crystal  space group  method  elastic-constant Debye temperature TD [K]
AuLa  Pnma  r2SCAN meta-GGA  149.4